Computed values

Calculations on N at the (10-13)[1-210] symmetric tilt boundary in hexagonal close-packed Ru (areal solute density 1.5 atoms/nm²) with r2SCAN meta-GGA (remark: this method missed its lab check) yield a segregation energy at the most stable site, relative to the most stable site in bulk Ru (negative = bound) of -1.35 eV.